First-principles data

La6Ni3Ag [P2_1/m, no. 11]
functional: DFT (r2SCAN)
nearest neighbours (Ni–Ni): 2.47 Å
nearest neighbours (La–Ni): 2.73 Å
nearest neighbours (La–Ag): 3.13 Å

La3Ni3Zn [Cmcm, no. 63]
functional: DFT (r2SCAN)
nearest neighbours (Ni–Zn): 2.53 Å
nearest neighbours (Ni–Ni): 2.64 Å
nearest neighbours (La–Ni): 2.87 Å